{"compound": "NdBiTe", "space_group": "P4/nmm, No. 129", "method": "PBEsol", "theoretical band gap E_g [eV]": 0.00}
{"compound": "AgCuCdSiTe4", "space_group": "I-4, No. 82", "system": "+1.6% biaxial strain in the (001) plane, other dimensions held", "method": "HSE06", "theoretical band gap E_g [eV]": 1.05}
{"compound": "Ti4Co8Sn3Si", "space_group": "R-3m", "method": "r²SCAN", "magnetization M [Bohr magnetons per atom]": 0.50}
{"compound": "InB2N2P", "space_group": "P3m1, No. 156", "method": "LAK", "DOS near E_F (about ±0.4 eV) [states/eV per atom]": 0.036}